DFT results

Compound	Case	Method	Remark	Result
otherwise H-covered Si(001)-2×1 with rebonded SB steps	reaction CH3* + H* → CH4(g) (recombinative desorption) at the two atoms of the upper terrace's last dimer (Si-CH3 and Si-H), 4.73 nm² cell	r2SCAN+rVV10	not checked against measurements; a bare dimer is flat rather than buckled in some state	reaction energy (to the separated products) 1.85 eV; reaction energy (to the adsorbed products, before desorption) 1.72 eV; desorption energy of the gaseous product 0.13 eV
CH₃CH₂OH* dissociation to CH₂CH₂OH* + H* on CO/Ru(0001) with 9.8 CO species/nm²	1.02 nm² cell	rev-vdW-DF2	not checked against measurements	reaction energy (each species adsorbed separately) 0.04 eV
cyclo[C(CH₂CH₃)(SiH₂)CHCHCHCH]* → EtCp* + SiH₂* on Co/Si-terminated CoSi₂(110)	-	optB88-vdW//rev-vdW-DF2	not checked against measurements	reaction energy (each species adsorbed separately) 0.21 eV
Rh(hfac)(CO)₂* → Rh(CO)₂* + hfac* on the Rh(100) surface	hfac: hexafluoroacetylacetonate	rev-vdW-DF2	this method puts whole depositions too far uphill	reaction energy (each species adsorbed separately) 0.10 eV